SevenNet-l3i5+D3(BJ) (machine-learned potential) run on AcSbOSe2 (P4/nmm, No. 129) finished: bulk modulus = 67 GPa